Simulation summary

SrPdZnGe2 (space group I-4m2), Pt substituting for Pd, 1 in 5 by PET-OMat-S (machine-learned potential) -> substitutional energy -0.1 eV
1T-TiS2, Fe on the Ti site (Fe_Ti), 1-in-9 replacement by DFT-LDA (remark: doubtful: it includes the strain energy of another functional's geometry) -> substitutional energy 3.7 eV
intermetallic Ti2Rh (space group I4/mmm), Hf on the Rh site (Hf_Rh), 1-in-9 replacement by SevenNet-l3i5 (machine-learned potential) -> substitutional energy 2.8 eV
Ni4AlGe (nickel aluminum germanide) (space group Pmc2_1), In on the Al site (In_Al), 1-in-4 replacement by r2SCAN meta-GGA -> substitutional energy 1.7 eV
La4AgZn3 (space group P4/mmm), Y substituting for La (next to 4 Ag, 6 La and 4 Zn), 1 in 16 by r2SCAN meta-GGA -> substitutional energy -0.1 eV
marcasite-type RuN2, W on the Ru site (W_Ru), 1-in-8 replacement by r²SCAN+rVV10 -> substitutional energy -0.5 eV
Nb4N5 (niobium nitride) (space group I4/m), S on the N site (S_N) (4-fold site), 1-in-20 replacement by r²SCAN+D3(BJ) -> substitutional energy 1.7 eV
A15 Nb3Ir, Sb on the Ir site (Sb_Ir), 1-in-8 replacement by r²SCAN+SOC -> substitutional energy 1.2 eV
MgCd2HgTe4 (magnesium cadmium mercury telluride) (space group Pm), Cl on the Te site (Cl_Te) (next to 1 Cd, 2 Hg and 1 Mg), 1-in-16 replacement by PET-MAD-S 1.6+D3(BJ) (machine-learned potential) -> substitutional energy -0.7 eV
FeSi (iron silicide) (space group Pm-3m), Sb on the Si site (Sb_Si), 1-in-16 replacement by r²SCAN+SOC -> substitutional energy 4.2 eV
TaW3S7Te (space group P1), I on the S site (I_S) (site 3 of 7), 1-in-14 replacement by r²SCAN+D3(BJ) -> substitutional energy 0.9 eV
KLiZnO2 (potassium lithium zinc oxide) (space group C2/m), Cd on the Zn site (Cd_Zn), 1-in-6 replacement by HSE06 hybrid DFT (remark: doubtful: it includes the strain energy of another functional's geometry) -> substitutional energy 1.4 eV
2H-MoTe2 (space group P6_3/mmc), Ti on the Mo site (Ti_Mo), 1-in-8 replacement by rVV10 (remark: doubtful: the cell isn't fully relaxed) -> substitutional energy -0.6 eV
NaCl-type CdSe, Y on the Cd site (Y_Cd), 1-in-16 replacement by DFT-LDA (remark: doubtful: it includes the strain energy of another functional's geometry) -> substitutional energy -4.3 eV
TiMo2Si2C5 (space group R3m), Ta substituting for Ti, 1 in 4 by HSE06 hybrid DFT (remark: doubtful: it includes the strain energy of another functional's geometry) -> substitutional energy 0.4 eV
UO3 (uranium oxide) (space group P2_12_12_1), Se on the O site (Se_O) (site 1 of 3), 1-in-24 replacement by DFT (PBEsol) -> substitutional energy 4.1 eV